Simulation summary

Mg₉Si₅ (P6₃/m), substitutional hafnium impurity at the magnesium site (11-fold site), 1 of 18 replaced
functional: mBEEF
density of states within about 0.4 eV of the Fermi level: 0.235 states/eV per atom

2H-NbS₂ (P6₃/mmc), substitutional phosphorus impurity at the sulfur site, 25% P doping
functional: r²SCAN+D3(BJ)
density of states within about 0.4 eV of the Fermi level: 0.483 states/eV per atom

V₅Ba₅O₁₄ (P3̄m1), substitutional sulfur impurity at the vanadium site (site 2 of 3), 1 of 5 replaced
functional: mBEEF
density of states within about 0.4 eV of the Fermi level: 0.153 states/eV per atom
spin polarisation near the Fermi level: 99.76 %
net spin moment of the cell: 6 μB
largest spin moment on one atom: 2.242 μB

Ti₄ZrN₂ (R3̄m), neutral vacancy on the titanium sublattice (site 1 of 2), calculated in a cell of 28 atoms
functional: r²SCAN
density of states within about 0.4 eV of the Fermi level: 0.805 states/eV per atom